DFT results

[evGW0@r2SCAN] Rb2InBiBr6 [Fm-3m], keeping the Rb2InBiI6 lattice: calculated band gap = 3.4 eV